Computed values

Pd8VTa2 (C2/m, No. 12) was studied in r²SCAN, where its volume equals 15.3 A^3/atom.